First-principles data

Q: What does optB86b-vdW give for PdPtFe2 in #123 (-2% biaxial strain in the (100) plane)?
A: The cell volume per atom is 13.3 Å³ per atom.